DFT results

Ba3SSe2 (space group P-6m2), neutral Se self-interstitial (Se_{i}), 36-atom cell, from the pure elements | RPBE (remark: doubtful: it includes the strain energy of another functional's geometry) | formation energy E_f: 0.84 eV